Computed values

crystal; space group; case; theory; remark; result
SrY2Si3O10; P-1; Al at the Si position, Wyckoff site 2i, x = 0.17, y = 0.86, z = 0.33; r2SCAN with HSE06 band edges; further charges may be stable; emission linewidth at 300 K for electron capture by the 0 charge state 0.81 eV
NaCHN4·H2O; Pmma; -; HSE06; -; calculated electronic band gap of a single layer 5.92 eV
Ag2AsPSe4; P1; (1-10) surface, ending in Se over P, Se and Ag, from the bulk band edges; r2SCAN+rVV10; -; IP 6.37 eV
(110) Cu7Si surface; Fm-3m; terminated by half a plane of Cu over Cu3Si; r²SCAN; -; work function Φ 4.55 eV
Ni3Mo2O8(TeO3); C2/m; (001)-oriented surface, terminated by 2 O over O; r2SCAN+U; -; magnetization integrated within the sphere around each topmost Ni atom 1.67 μB
α-aluminum oxide; -; Ga-N pair (Ga_{Al}–N_{O}); r²SCAN; -; "lowest calculated energy vs. the NN pair (charge -1, separation 3.22 Å) 0.31 eV; lowest calculated energy vs. the NN pair (charge -1, separation 3.43 Å) 0.30 eV; lowest calculated energy vs. the NN pair (charge -1, separation 3.56 Å) 0.34 eV; lowest calculated energy vs. the NN pair (charge -1, separation 3.86 Å) 0.37 eV; lowest calculated energy vs. the NN pair (charge -1, separation 4.16 Å) 0.36 eV; lowest calculated energy vs. the NN pair (charge -1, separation 4.33 Å) 0.35 eV"
LaSbS2Br2; P2_1/c; H at an interstitial site; r2SCAN+rVV10 with HSE06 band edges; -; "E(1-/1+) - E_VBM 1.74 eV; E_CBM - E(1-/1+) 1.25 eV"
(101) Sc2Zr3C4 surface; C2/m; terminated by Sc2Zr3C4 over Sc2Zr3C4; r²SCAN; -; "change in distance of the outermost C atoms from the slab midplane on relaxation -0.07 angstrom; change in distance of the outermost Sc atoms from the slab midplane on relaxation -0.04 angstrom"